Crystal & Symmetry & System & Functional & Remark & Result \\
\hline
LiH2N & - & neutral H vacancy in a sheet, 48-atom cell & DFT-LDA & doubtful: the result may have an error that comes from the set-up or the analysis & largest single-site spin moment (m$_{max}$) 0.288 μB \\
monoclinic AgCa$_2$Cu$_2$ & C2/c & - & r2SCAN meta-GGA & - & unit-cell edge length a 9.866 Å; b 5.632 Å; cell length c 7.870 Å; D$_{calc}$ 4.933 g/cm3; mean NN distance 2.720 Å; lattice angle β of the conventional cell 104.0 degrees \\
orthorhombic CdGeLi$_2$O$_4$ & Pmn2$_1$ & zinc substitutional on cadmium, substituted fraction x = 1/4 & DFT (PBEsol) & - & theoretical widest gap in the density of states around E$_F$ 2.590 eV; theoretical HOMO-LUMO energy gap ΔE$_{HL}$ 2.590 eV \\
orthorhombic Ga$_2$PdY & Cmcm & - & HSE03 & - & electronic density of states near the Fermi level (within about 0.4 eV) 0.359 states/eV per atom \\
tetragonal PtRhScSn(100) & I$\bar{4}$m2 & 6.3 Å thin film & DFT (PBEsol) & - & electronic density of states near the Fermi level (within about 0.2 eV) 0.621 states/eV per atom \\
YHOSe & P21/m & (010) surface, 17.8 Å film & HISS & - & CBM depth below vacuum 1.9 eV \\
orthorhombic Cs$_3$H$_4$Pd$_2$Rb & Amm2 & - & DFT-LDA & - & electron effective mass m* 0.36 m0 \\
orthorhombic CoPSe & Pbca & - & SevenNet-0 (machine-learned potential) & - & bulk modulus B 119 GPa \\